First-principles data

## O vacancy with 2 added H near the a-HfO2/a-SiO2 interface (model 2), z = 1.0 Å into amorphous HfO2, with z = 0 at interface 1
r2SCAN results
remark: one site in one model; not checked against measurements
total binding energy with respect to 2 isolated H atoms (positive = stable), with the charge state held at +1: 4.17 eV
total binding energy with respect to 2 isolated H atoms (positive = stable), with the charge state held at 0: 6.37 eV
total detachment energy of 2 H to free atoms, Fermi level at the conduction band edge of amorphous HfO2: 6.37 eV